Simulation summary

## palmierite-type Ba3Nb2O8 [R-3m, rhombohedral], Nb-site Au (AuNb), sublattice concentration 1/4
r2SCAN results
calculated largest eigenvalue gap in the neighborhood of the Fermi level: 2.752 eV
calculated E_LUMO − E_HOMO: 0.000 eV